Simulation summary

Task: estimate the PBEsol result for a neutral germanium vacancy defect (VGe) (site 3 of 3) in SrGe2O5 (#2) (supercell of 48 atoms).
Answer: calculated largest Eg near the Fermi energy 1.991 eV and calculated energy of the lowest unoccupied state relative to the highest occupied state 0.202 eV

Q: What does HISS give for AgAsO3(110) surface (#12) (8.2 Å slab)?
A: The EA is 3.60 eV.

Q: What does PBEsol give for Mo4Rh8CoNi3 (Cm)?
A: The calculated band gap is 0.00 eV.

Q: What does r²SCAN give for strontium pyrotantalate(110) surface (#12) (11.2 Å slab)?
A: The surface energy per unit area is 0.62 J/m².

Task: estimate the r2SCAN+rVV10 result for Fe2La2SiGe3 (#6) (remark: doubtful: it includes the strain energy of another functional's geometry).
Answer: mixing enthalpy with respect to P21/m LaFeSi2 and P21/m LaFeGe2 -29.83 meV/atom

Q: What does r2SCAN+D3(BJ) give for a two-dimensional crystal of Mo4WS4Se6 (#8) (1L)?
A: The electron effective mass is 0.46 m₀.

Q: What does PBEsol give for a (001) film of ZrO2 (about 8 Å thick, with S for the outermost O)?
A: The valence band maximum below the vacuum level is 6.68 eV.

Q: What does r²SCAN give for the (110) surface of Rh3PtAl4 (P4/mmm) (10.4 Å film)?
A: The surface energy per unit area is 1.83 J/m².